DFT results

the aqueous cleavage of the Si-O bond of Si(OSiH3)2(CH3)-OSiH3 (a cluster model of a low-k organosilicate) by NH2OH (by its O) (3 added explicit waters, c(etchant) = 1 mol/L, along the associative path) was studied in ωB97M-V/SMD//B3LYP-D4 (remark: this method missed its lab check), where its gas-phase electronic contribution to ΔG‡ at 25 °C equals 46.9 kJ mol⁻¹, its continuum solvation contribution to the Gibbs energy of activation at 25 °C equals -13.8 kJ mol⁻¹, its ZPE correction to the activation free energy at 25 °C equals 6.5 kJ mol⁻¹, its thermal enthalpy term ΔH‡_therm of the Gibbs energy of activation at 25 °C equals -3.0 kJ mol⁻¹ and its ΔG‡ − ΔH‡ at 25 °C (entropic term, −TΔS‡) equals 61.2 kJ mol⁻¹.
Within LAK on r²SCAN geometries, an In atom (bonded to 4 O; 3.49 Å from the defect) at an O vacancy (charge 0; the missing O was bonded to 1 In, 1 Ga and 1 Zn; nearest metals Ga at 1.6 Å, Zn at 1.6 Å, In at 2.0 Å, In at 3.5 Å and Ga at 3.6 Å) in amorphous In-Ga-Zn-O (In:Ga:Zn = 2:1:2) (remark: such values missed their lab check, which had only other elements; a learned potential made the glass) is found to have a quadrupole coupling constant C_Q of ¹¹⁵In of 316 MHz.
Within DFT-PBEsol, randomly placed Ge atoms on Si sites in NiSi (Pnma) (3.1 per 100 lattice sites, or 6% of the Si sites) is found to have a crystallographic density D_x of 6.25 g/cc and a ΔV/V_0 vs. the defect-free crystal with equal site count (uncertainty ≥ 0.5 percentage points) of 0.6 %.
polar Pca2₁ Hf0.5Zr0.5O2 containing Y on 12.5% of cation sites together with compensating O-site vacancies on 3.12% of O sites (ε_biax = +2%, (111) film, one Hf14Zr14Y4O62 SQS, monodomain, axes: 1 long, 3 along P (P = 0 in fluorite)) was studied in r²SCAN+rVV10 (remark: the polar phase is strongly distorted), where its clamped-ion piezoelectric coefficient e33 equals 0.47 C m⁻², its relaxed-ion minus clamped-ion piezoelectric constant e33 equals -0.86 C m⁻² and its clamped-ion elastic stiffness C33 equals 413 GPa.
Within PBEsol on r²SCAN+rVV10 geometries, a (111) slab in vacuum with 5 cation layers cleaved from bulk cubic HfO2 (space group P-43m) (each face with 2 O exchanged for NH per 44 Å²) (remark: not checked against measurements; the film left that phase as it relaxed, and what it became depends on the search; sensitive to the arrangement of H) is found to have an absolute electrostatic potential energy difference between the vacuum regions on either side of the slab of 1.76 eV.
Within r²SCAN on r²SCAN+rVV10 geometries, a t-Hf0.5Zr0.5O2 (001) slab in vacuum (P42/nmc, 6 cation layers) (indices defined for lattice constants 3.6, 3.6, 5.2 Å, hafnium and zirconium occupying alternate planes, double-sided adsorption with 2 H2O per side in a 26 Å² cell) (remark: not checked against measurements; it may have no barrier to the lower form; only metastable) is found to have an E_rel w.r.t. monoclinic P21/c bulk and H2O(g) at 0 K of 65.5 meV per cation.
*SiBr2Cl → *SiBr2 + *Cl on t-MoSi2(112) (tetragonal phase, Si-terminated) was studied in rev-vdW-DF2 (remark: the saddle has no imaginary mode on a rigid slab), where its breaking Cl-Si bond distance at the TS equals 2.54 angstrom, its net adsorbate charge at the transition state from Bader analysis equals -0.64 e and its zero-point energy correction to the forward activation energy equals -0.02 eV.
The reaction N-H* + MoO2Cl2 → N-MoO2Cl* + HCl at a full inhibitor layer of 2,2,6,6-tetramethyl-3,5-heptanedione (enol) (bound by Hthd + NH2* → C11H19O2* + NH3; 1.7 per nm²) on a-Si3N4 with 4.3 NH2/nm² and 4.3 NH/nm² (in-plane cell area 1.16 nm²) was studied in rev-vdW-DF2//r²SCAN+rVV10 (remark: not checked against measurements; from a constrained structure, not a true saddle; its edge-sharing tetrahedra may be unusually reactive; one patch of a glass that a learned potential made; the slab has a lower form), where its TS energy relative to separated reactants equals 1.38 eV and its transition-state energy relative to the adsorbed state equals 1.73 eV.
Within LC-ωPBE-D3(BJ)/SMD//B3LYP-D4, the F⁻-induced scission of the Ga–O bond of Ga(OH)2(H2O)-OSi(OH)3 (a model cluster for Ga silicate) in water (with 3 extra explicit water molecules and 1 M etchant, route where the new group first attaches to the metal) (remark: this method missed its lab check; the metal has fewer neighbors than in many solids, so may react far more easily than its film; the metal may hold too few waters; ωB97M-V's barriers on metals are below measured ones; forms with a further bridge, which can be much lower, were left out) is found to have a Gibbs free energy barrier at 25 °C (largest rise from the reactants or any preceding minimum) of 55.8 kJ mol⁻¹ and a log10 of the per-bond transition state theory rate in s⁻¹ at 25 °C in 1 M etchant of 3.0.
Within r²SCAN+rVV10, a 3-atom zinc nucleus on the clean α-Al2O3(0001) surface (most stable 3D or vertical isomer) is found to have a smallest Zn-Zn separation within the cluster of 2.46 angstrom, a nearest-neighbor distance to a surface O atom of 2.08 angstrom, a cluster net charge from Bader analysis of 0.13 e, a total Hirshfeld spin moment of the cluster of 0.0 Bohr magnetons and a metal–support adhesion energy of the whole cluster, with the free cluster held in its adsorbed shape (positive if bound) of 2.00 eV.
Within PBE0-D3(BJ)//ωB97X-D3(BJ), ion-pair production in the gas phase (e + TiF3Cl → TiF2Cl⁺ + F⁻ + e) (remark: not checked against measurements) is found to have a thermochemical threshold at 0 K of 11.50 eV.
Within ωB97M-V//ωB97X-D3(BJ), the gas-phase dissociative ionization e⁻ + YH(OMe)2 → YH(OMe) + OCH3⁺ (rearranged) + 2 e⁻ (remark: not checked against measurements) is found to have a thermochemical threshold at 0 K of 12.13 eV.
Within DFT-r2SCAN, substitutional Mn in hcp ruthenium (remark: the same calculation in PBEsol missed its lab check) is found to have a V_rel of -0.3 Å³, a dE_f/dε for biaxial strain in the (001) plane, tension positive of 26 meV/% and a dE_f/dε (uniaxial stress ∥ [100], tensile ε > 0) of 10 meV/%.
A freestanding (110) thin film (t = 0.67 nm) of cubic Mo (molybdenum) (Im-3m) (thickness: 3 atomic layers, adsorbate: F (ordered, top side only), coverage: 7.1 atoms/nm²) was studied in PBEsol on rescaled r²SCAN geometries (remark: not checked against measurements), where its [E(slab + n F) − E(slab) − (n/2) E(F2)]/n without ZPE equals -4.09 eV.
An O atom (neighbours Ga at 1.82 Å (which has 4 O), Zn at 1.94 Å (4 O), In at 2.04 Å (4 O)) in low-density a-InGaZnO4 (ρ = 4.75 g/cm³) (quenched, defect-free, sample ID 2, 1 eV broadening applied, energy calibrant: measured ZnO peak) was studied in r²SCAN with half a core hole (remark: not checked against measurements; a learned potential made the glass), where its O K-edge XAS peak cross-section (1st of 2 peaks) equals 1.34 Mb and its absolute height of the 2nd of 2 peaks in the oxygen K-edge absorption spectrum equals 0.65 Mb.
The initial uptake of Mo(CO)6 after the inhibitor hexafluoroacetylacetone (enol) (100 Pa; a layer with a one-molecule gap in each cell wherever it stays) on clean (110) surface of molybdenum in comparison with amorphous SiO2 bearing 4.1 OH per square nanometer (precursor partial pressure 10 Pa) was studied in transition-state theory on rev-vdW-DF2//r²SCAN+rVV10 (no better than guessing on published processes) (remark: this method missed its lab check on sticking probabilities; first steps on ideal surfaces, not a film's selectivity; one patch of a glass that a learned potential made; the slab has a lower form; this approach missed its lab check on selectivity; uptake on Mo(110) is rough), where its log10[uptake rate on Mo(110) / uptake rate on SiO2] at 150 °C equals 8.7, its log10[uptake rate on Mo(110) / uptake rate on SiO2] at 250 °C equals 6.7 and its log10[uptake rate on Mo(110) / uptake rate on SiO2] at 350 °C equals 5.5.
The etch step (*O)SiF3 + NH3(g) → *OH + SiF3(NH2)(g) (NH3 breaking the last Si-O back bond; once the site has reacted with 1 HF) on α-quartz SiO2(0001) with a silanol number of 9.7 OH/nm² (all geminal) (A_cell = 1.44 nm²) was studied in HSE06-D3(BJ)//r²SCAN+rVV10 (remark: not checked against measurements; a better way to the gas may need less), where its desorption energy of the gas-phase product equals 0.83 eV.
Within RPBE ΔSCF on r²SCAN+rVV10 geometries, a C atom (bonded to H and N) of gaseous hydrogen cyanide (HCN) (gas phase, single molecule) is found to have a C 1s ionization potential (IP, relative to vacuum, aligned to one experimental line) of 293.36 eV and a C 1s binding energy shift relative to C bonded to 4 H in gas-phase CH4 of 2.52 eV.
the gas-phase dissociative electron attachment e⁻ + NHtBu → NtBu + H⁻ (parent molecule: tert-butylaminyl radical) was studied in ωB97M-V//ωB97X-D3(BJ) (remark: not checked against measurements), where its thermochemical threshold at 0 K equals 2.88 eV.
Within ωB97M-V/SMD//B3LYP-D4 with no outer waters, [MoOF(OH)3]− in water (distorted square pyramidal, doublet) is found to have an E(HOMO) of -8.521 eV, an E(LUMO) (may correspond to a diffuse state) of 0.604 eV, a solvation energy ΔE_solv in implicit solvent of -264.5 kJ mol⁻¹ and a dipole moment (origin at the center of mass) of 2.69 D.
Within r²SCAN with semicore states, an O atom (bonded to 4 Ga at 1.89 to 2.22 Å) in amorphous form of Ga2O3 (defect-free, melt-quenched sample 3) (remark: such values missed their lab check; a learned potential made the glass) is found to have a NQCC C_Q for ¹⁷O of -2.45 MHz.
the second transition state in the aqueous cleavage of the Si-O bond of SiH(OH)2-OSiH3 (a cluster model of hydrogen silsesquioxane) by acid hydrolysis with H3O⁺ (3 further explicit waters, etchant at 1 mol/L, associative path; at this point: Si-O breaks and H transfer) was studied in ωB97M-V/SMD//B3LYP-D4, where its Si(central)–O(leaving) Wiberg index equals 0.34, its intrinsic atomic orbital (IAO) charge on the Si center equals 1.65 e and its IAO charge on the leaving O equals -0.85 e.
wurtzite GaN co-doped with Mg (16.7% of cation sites) and Zr (16.7% of cation sites) ((0001) film, -2% epitaxial strain, one Ga32Mg8Zr8N48 SQS supercell, single-domain state) was studied in DFT-r2SCAN (remark: not checked against measurements), where its piezoelectric stress constant e33 equals 1.15 C m⁻², its piezoelectric stress constant e31 equals -0.62 C m⁻², its piezoelectric stress constant e15 equals -0.40 C m⁻² and its effective thin-film piezoelectric coefficient e31,f equals -1.08 C m⁻².
Within r²SCAN on r²SCAN+rVV10 geometries, a surface Sr atom (bonded to 8 O; 1.6 Å below the surface's top heavy atom; one of 8 alike) of hydroxylated tetragonal SrTiO3(001), SrO-ended, with 3.3 OH that bridge two Sr and 3.3 lattice OH per nm² (remark: the real surface's full reconstruction is left out; the surface is metastable, as it has a lower form) is found to have a Bader effective charge of strontium in the ground state of 1.63 e and a q_Bader(Sr) with the core hole (hole charge included) of 2.25 e.